| Compound | Space group | Case | Method | Remark | Electron affinity χ [eV] | observed |
|---|---|---|---|---|---|---|
| monoclinic Sc₄YN₅ | C2/m, No. 12 | (100) slab, 14.1-Å-thick slab | DFT (PBE) | - | 3.50 | - |
| monoclinic Al₂GeSiO₇ | Cm, No. 8 | (010) slab, 11.8-Å-thick slab | DFT (PBE) | - | 4.17 | - |
| rhombohedral Al₂Ga₃P₅ | R3m, No. 160 | (112̄0) slab, 7.8-Å-thick slab | optB88-vdW | - | 4.23 | - |
| alpha-quartz SiO2 | P3221 | (0001) surface, 7.3 Å film | r2SCAN+rVV10 | - | 4.86 | SiO2 (phase not stated): electron affinity = 0.9 eV |
| monoclinic Sb₄S₃Te₃ | C2/m, No. 12 | 2D form, thickness of 2 layers | r2SCAN+D3(BJ) | - | 4.57 | - |
| monoclinic Bi₂Sb₂SeTe₅ | Pm, No. 6 | 2D form, 1 ML | DFT-LDA | doubtful | 4.77 | - |
| tetragonal AlInN₂ | I4̄2d, No. 122 | (110) slab, 6.6-Å-thick slab | DFT (PBEsol) | - | 4.32 | - |
| monoclinic Cd₄SeTe₃ | Cm, No. 8 | (010) slab, 6.9-Å-thick slab | DFT (PBEsol) | - | 3.87 | - |